Compound	Space group	Theory	ε_s
hexagonal NaNbO2	P6_3/mmc, no. 194	HSE06 hybrid DFT	10.5